DFT results

Within r²SCAN, the Zr2FePdBi2 (1 1 0) surface (space group I-42d) (top layer Zr2FePdBi2, then Zr2FePdBi2) is found to have an outward displacement of the outermost Zr atoms relative to the slab centre of -0.18 angstrom, an outward displacement of the outermost Bi atoms relative to the slab centre of 0.27 angstrom, an outward displacement of the outermost Pd atoms relative to the slab centre of -0.07 angstrom and an outward displacement of the outermost Fe atoms relative to the slab centre of -0.25 angstrom.